Calculations on tetragonal Zn2AuInTe4 (I-42m) with HSEsol yield a formation energy from the elements of -0.43 eV atom⁻¹. With r²SCAN, we obtain for orthorhombic Cu4S3 (P2_12_12) a formation energy from the elements of -0.28 eV atom⁻¹.